Computed values

transition-state theory on r2SCAN+rVV10 gives the reaction [C2H5O]* + Hf(NEtMe)4 → NEtMe* + [C2H5O]Hf(NEtMe)3 (Hf(NEtMe)4 = tetrakis(ethylmethylamido)hafnium) at a full inhibitor layer of ethanol (bound by EtOH → C2H5O* + ½ H2; 4.7 per nm²) on clean Cu(111) (in-plane cell area 1.48 nm², pressure of the gas 10 Pa) (remark: not checked against measurements; a surface atom is drawn up, over an unknown barrier; from a constrained structure, not a true saddle; with estimated vibrations) a log10(k$_{rev}$/s⁻¹) at 250 °C of 9.2.